- Ge2BiSb3Te8 (space group Pm), sheet, 1 layer: rev-vdW-DF2 avg. NN distance rNN 2.974 Å, vertical distance between the top and bottom atoms 11.23 Å, lattice parameter a 4.257 Å, unit-cell edge length b 7.374 Å
- trigonal InGa2As3 (11-20) surface (space group P3m1, #156), 4.2 Å thin film: DFT (PBE) avg. NN distance rNN 2.477 Å, separation of the film's two opposite outermost atomic planes 2.867 Å, minimum atomic pair distance r_min 2.440 Å